Calculated properties

| formula | case | method | remark | result |
|---|---|---|---|---|
| product complex of the gas-phase reaction MoF6 + Si(OH)(NH2)3 → Mo(OSi(NH2)3)F5 + HF | singlet; second reactant: a molecular model of a silanol on nitride; surface modeled: silicon nitride | ωB97X-D3(BJ) | - | interatomic distance R(Mo-F) for the bond cleaved during the reaction 5.32 Å; Mayer bond order of the Mo–F bond broken in the reaction 0.00; interatomic distance R(H-O) for the bond cleaved during the reaction 3.34 Å; Mayer bond order of the H–O bond broken in the reaction 0.00; r(Mo–O) for the bond made in the reaction 1.78 Å; Mayer bond order of the new Mo–O bond made by the reaction 1.17 |
| SiH2Br2(a) → SiHBr2(a) + H(a) on the Si-terminated (111) face of TiSi2, Strukturbericht C54 | - | optB88-vdW//rev-vdW-DF2 | not checked against measurements | ΔE_r (each adsorbed species calculated separately) -0.56 eV |
| MoCl5 adsorbed on Mo(110) precovered with 3.6 C2H5 per nm² | 1.12 nm² cell | RPBE//rev-vdW-DF2 | the same calculation in rev-vdW-DF2 missed its lab check on clean surfaces; the layer rearranges into a higher form than its reference, and a lower one may exist; it may split as it lands | adsorption energy (negative values indicate binding) -3.06 eV |
| the aqueous cleavage of the Si-Si bond of Si(SiH3)(OH)2-SiH3 (a cluster model of silicon) by two HF | 3 further explicit waters, etchant at 1 mol/L, its parts already together, associative path | r²SCAN-D4/SMD//B3LYP-D4 | this method missed its lab check | Gibbs free energy barrier at 25 °C (largest rise from the reactants or any preceding minimum) 71.8 kJ mol⁻¹; log10(k_Eyring/s⁻¹) per bond at 25 °C with 1 mol/L pre-associated etchant 0.2 |
| a-HfO2 (F coverage: 6.7 nm⁻²) | full inhibitor layer of butanethiol (bound by BuSH + F* → C4H9S* + HF), 1.19 nm² slab cell, inhibitor loading 4.2 molecules/nm² | rev-vdW-DF2//r²SCAN+rVV10 | r2SCAN+rVV10 missed its lab check on layers' densities and losses; one patch of a glass that a learned potential made; sensitive to the site; the full layer is unfavourable at 200 °C and 100 Pa; the slab has a lower form; this layer may not form | layer-averaged reaction energy per molecule 0.38 eV; reaction energy of re-inserting the least stable molecule into the layer 0.66 eV |
| gas-phase electron-impact dissociative ionization Si2H5(NiPr2) + e⁻ → NiPr2⁺ (rearranged) + Si2H5 + 2e⁻ | parent molecule: (diisopropylamino)disilane | PBE0-D3(BJ)//ωB97X-D3(BJ) | not checked against measurements | thermochemical threshold at 0 K 8.60 eV |
| PtF6* on Si-terminated PtSi(011) (setting with b < a < c) | - | detailed balance with unit sticking on optB88-vdW//rev-vdW-DF2 | the same calculation in rev-vdW-DF2 missed its lab check on binding energies; some starts fell apart, so it may be short-lived | log10 of the thermal desorption rate constant k_des in s⁻¹ at 200 °C -53.3; log10 of the thermal desorption rate constant k_des in s⁻¹ at 300 °C -41.1; log10 of the thermal desorption rate constant k_des in s⁻¹ at 400 °C -32.7 |
| gaseous RhOI2 | name: diiodooxorhodium | binary-encounter-Bethe (BEB) theory on Hartree-Fock orbitals with an ωB97M-V threshold | not checked against measurements; Hartree-Fock's electronic state may differ from DFT's | total electron-impact ionization cross section at 70 eV 15.1 Å²; total electron-impact ionization cross section at 100 eV 14.3 Å²; total electron-impact ionization cross section at 200 eV 11.1 Å²; total electron-impact ionization cross section at 500 eV 6.50 Å²; total electron-impact ionization cross section at 1000 eV 3.93 Å² |